Calculated properties

Sc6MgCdC2 (Fm-3m) | DFT-PBE (remark: doubtful: it includes the strain energy of another functional's geometry) | energy of mixing ΔE_mix (reference states: Sc3CdC and Sc3MgC, both in space group Pm-3m): 5.264 meV atom⁻¹